Computed values

Calculations on oxygen adsorbed on Mo(110) strained by +6% with PET-MAD (a learned potential) yield a ΔE_ads(O, θ = 1/4 ML) of -5.07 eV, a differential adsorption energy of oxygen on going from 1/4 to 1/2 monolayer of -4.90 eV, an incremental adsorption energy of O from 1/2 to 1 ML coverage of -4.36 eV and a wavenumber of the perpendicular mode of adsorbed O at 1/4 ML of 426 1/cm.